Simulation summary

Task: estimate the a mean-field microkinetic model on optB88-vdW//rev-vdW-DF2 (worse than guessing on published processes) result for thermal ALD of RhAl on Al/Rh-terminated RhAl(110) from [RhCl(CO)2]2, then AlH(CH3)2 (doses: 10 Pa for 2 s then 100 Pa for 10 s, with 5 s purges) (remark: this model missed its lab check; growth from the precursor alone may be false; the model has no sink for the precursor's carbon, so any that stays limits growth; unlimited, CVD-like growth from an endless supply of gas, off the film's composition, with solid C favoured; the amount may depend on the film's assumed reach; the co-reactant alone keeps depositing its own metal).
Answer: net Al growth per cycle at 400 °C 680 atoms/nm² and net Rh growth per cycle at 400 °C 120 atoms/nm²

Task: estimate the a mean-field microkinetic model on RPBE//rev-vdW-DF2 (worse than guessing on published processes) result for thermal ALD of CoAl on Al/Co-terminated CoAl(110) from CoCp2, then Al(CH3)3, then H2 (doses: 10 Pa for 2 s then 100 Pa for 10 s then 100 Pa for 10 s, with 5 s purges) (remark: this model missed its lab check; the model has no sink for the precursor's carbon, so any that stays limits growth; no growth of CoAl, with solid C favoured; that may be false, as this functional puts deposition too far uphill; not yet steady).
Answer: net Al growth per cycle at 200 °C 0.00 atoms/nm², net Co growth per cycle at 200 °C 0.00 atoms/nm², net Al growth per cycle at 300 °C 0.19 atoms/nm² and net Co growth per cycle at 300 °C 0.00 atoms/nm²

Q: What does a mean-field microkinetic model on optB88-vdW//rev-vdW-DF2 (worse than guessing on published processes) give for thermal atomic layer deposition of Al<sub>3</sub>Ti from Ti(C<sub>6</sub>H<sub>6</sub>)<sub>2</sub> followed by AlH(CH<sub>3</sub>)<sub>2</sub> on the Al-terminated Al<sub>3</sub>Ti(110) surface (doses: 10 Pa for 2 s then 100 Pa for 10 s, with 5 s purges) (remark: this model missed its lab check; the model has no sink for the precursor's carbon, so any that stays limits growth; the cycles deposit an excess of the co-reactant's metal, with solid Al4C3 favoured; the co-reactant alone keeps depositing its own metal)?
A: The net Al growth per cycle at 100 °C is 120 atoms/nm², the net Ti growth per cycle at 100 °C is 0.00 atoms/nm², the net Al growth per cycle at 200 °C is 20000 atoms/nm² and the net Ti growth per cycle at 200 °C is 0.00 atoms/nm².

Q: What does a mean-field microkinetic model on rev-vdW-DF2 (worse than guessing on published processes) give for thermal ALD of Al<sub>3</sub>Ta on Al-terminated Al<sub>3</sub>Ta(110) using Ta(N(CH<sub>3</sub>)<sub>2</sub>)5 followed by AlI<sub>3</sub> and then H<sub>2</sub> (doses: 10 Pa for 2 s then 100 Pa for 10 s then 100 Pa for 10 s, with 5 s purges) (remark: this model missed its lab check; the model has no sink for the precursor's carbon, so any that stays limits growth; saturation is unsure, as dense layers rebuild the surface; no growth of Al3Ta, with solid TaC favoured; that may be false, as this functional puts deposition too far uphill)?
A: The net Al growth per cycle at 100 °C is 0.00 atoms/nm², the net Ta growth per cycle at 100 °C is 0.00 atoms/nm², the net Al growth per cycle at 400 °C is 0.00 atoms/nm² and the net Ta growth per cycle at 400 °C is 0.00 atoms/nm².

Q: What does a mean-field microkinetic model on r2SCAN+rVV10//rev-vdW-DF2 (worse than guessing on published processes) give for thermal ALD of IrAl on Al/Ir-terminated IrAl(110) from IrCp(CO)2, then Al(CH3CH(CH2)CH3)3 (doses: 10 Pa for 2 s then 100 Pa for 10 s, with 5 s purges) (remark: this model missed its lab check; the model has no sink for the precursor's carbon, so any that stays limits growth; no growth of IrAl, with solid C favoured; that may be false, as this functional puts deposition too far uphill; not yet steady)?
A: The net Al growth per cycle at 200 °C is 0.00 atoms/nm² and the net Ir growth per cycle at 200 °C is 0.00 atoms/nm².

Q: What does a mean-field microkinetic model on r2SCAN+rVV10//rev-vdW-DF2 (worse than guessing on published processes) give for thermal ALD of RuAl on Al-terminated RuAl(100) from Ru(dmbd)(CO)3, then AlH(CH3)2 (doses: 10 Pa for 2 s then 100 Pa for 10 s, with 5 s purges, dmbd: 2,3-dimethylbutadiene) (remark: this model missed its lab check; growth from the precursor alone may be false; the model has no sink for the precursor's carbon, so any that stays limits growth; some by-products' volatility is assumed; no growth of RuAl, with solid C favoured; that may be false, as this functional puts deposition too far uphill; not yet steady)?
A: The net Al growth per cycle at 100 °C is 0.00 atoms/nm² and the net Ru growth per cycle at 100 °C is 0.00 atoms/nm².

Task: estimate the a mean-field microkinetic model on optB88-vdW//rev-vdW-DF2 (worse than guessing on published processes) result for thermal ALD of TiAl on Al-terminated γ-TiAl(110) from TiI4, then Al(CH3)3, then H2 (doses: 10 Pa for 2 s then 100 Pa for 10 s then 100 Pa for 10 s, with 5 s purges) (remark: this model missed its lab check; saturation is unsure, as dense layers rebuild the surface; no growth of TiAl, with solid C favoured; that may be false, as this functional puts deposition too far uphill).
Answer: net Al growth per cycle at 400 °C 0.00 atoms/nm² and net Ti growth per cycle at 400 °C 0.00 atoms/nm²

Q: What does a mean-field microkinetic model on optB88-vdW//rev-vdW-DF2 (worse than guessing on published processes) give for thermal ALD of CuAl2 on Al-terminated θ-CuAl2(001) from [Cu(Me-amd)]2, then AlCl3, then H2 (doses: 10 Pa for 2 s then 100 Pa for 10 s then 100 Pa for 10 s, with 5 s purges, Me-amd: N,N'-dimethylacetamidinate) (remark: this model missed its lab check; growth from the precursor alone may be false; the precursor already loosens a ligand as it lands; the model has no sink for the precursor's carbon, so any that stays limits growth; saturation is unsure, as dense layers rebuild the surface; no growth of CuAl2, with solid AlN favoured; that may be false, as this functional puts deposition too far uphill; not yet steady)?
A: The net Al growth per cycle at 100 °C is 0.00 atoms/nm² and the net Cu growth per cycle at 100 °C is 0.00 atoms/nm².

Task: estimate the a mean-field microkinetic model on optB88-vdW//rev-vdW-DF2 (worse than guessing on published processes) result for thermal ALD of NiAl on Al/Ni-terminated NiAl(110) from Ni(CH2CHCH2)2, then Al(CH3)2Cl, then H2 (doses: 10 Pa for 2 s then 100 Pa for 10 s then 100 Pa for 10 s, with 5 s purges) (remark: this model missed its lab check; growth from the precursor alone may be false; the model has no sink for the precursor's carbon, so any that stays limits growth; self-limited growth, off the film's composition, with solid C favoured).
Answer: net Al growth per cycle at 300 °C 7.7 atoms/nm², net Ni growth per cycle at 300 °C 5.2 atoms/nm², net Al growth per cycle at 400 °C 4.8 atoms/nm² and net Ni growth per cycle at 400 °C 3.0 atoms/nm²

Q: What does a mean-field microkinetic model on RPBE//rev-vdW-DF2 (worse than guessing on published processes) give for AB-type thermal Al<sub>3</sub>Sc ALD on Al/Sc-terminated Al<sub>3</sub>Sc(111) with ScI<sub>3</sub> as pulse A and AlH<sub>3</sub>(N(CH<sub>3</sub>)<sub>3</sub>) as pulse B (doses: 10 Pa for 2 s then 100 Pa for 10 s, with 5 s purges) (remark: this model missed its lab check; some by-products' volatility is assumed; saturation is unsure, as dense layers rebuild the surface; the cycles deposit an excess of the co-reactant's metal, off the film's composition; the amount may depend on the film's assumed reach; the co-reactant alone keeps depositing its own metal)?
A: The net Al growth per cycle at 400 °C is 9.1e+06 atoms/nm² and the net Sc growth per cycle at 400 °C is 5.1 atoms/nm².